Computed values

DFT (PBE) run on HgZnS2 (space group P3m1), uniaxial strain ∥ [0001]: +1.6% (remark: without LO-TO splitting) finished: top optical phonon = 300 cm⁻¹
DFT (PBE) run on RbHSO4 (rubidium hydrogen sulphate) (space group P2_1/c) finished: calculated band gap = 5.75 eV
rev-vdW-DF2 run on AuBiCl4 (space group Cmmm) finished: volume = 28.8 Å³ per atom
DFT-LDA run on zinc-blende CdSe (space group F-43m) finished: bulk modulus = 58 GPa [measured: CdSe (P63mc): bulk modulus 55 GPa]
PET-MAD-S 1.6 (machine-learned potential) run on Ti3MoSi4 (space group Pm) finished: shear modulus (Hill average) = 100.0 GPa, Young's modulus (Hill average) = 247.3 GPa
DFT (PBE) run on TiWO5 (space group Pmc2_1), biaxially strained by +2% in the (001) plane finished: energy relative to the unstrained cell = 1.602 meV/atom, mean in-plane stress, positive in tension = 1.010 GPa
MACE-MPA-0 (machine-learned potential) run on Fe3NiB4 (space group Cm), uniaxial strain ∥ [100]: +0.5% finished: energy relative to the unstrained cell = 0.132 meV/atom, uniaxial stress, positive in tension = 1.111 GPa
DFT (PBEsol) run on Ca2CrNiO6 (space group P4/mmm) finished: density of states within about 0.2 eV of the Fermi level = 0.453 states/eV per atom, spin polarisation near the Fermi level = 61.50 %
PBEsol+D3(BJ) run on InGaSe2 (space group P-6m2), +1.6% biaxial strain in the (0001) plane (remark: doubtful: the gap is so narrow that the bands may be inverted) finished: hole mass (harmonic mean over directions) = 0.102 m_e
DFT (PBEsol) run on NaYBi6 (space group P4/mmm), at 4.5 GPa finished: density of states within about 0.2 eV of the Fermi level = 0.451 states/eV per atom
WC run on LuBiAl2O6 (space group P4/mmm) finished: calculated smallest direct gap = 2.891 eV
PBE+D3(BJ) run on Bi2Sb2Se3Te3 (space group R3m), biaxially strained by +2% in the (0001) plane finished: volume = 30.3 Å³ per atom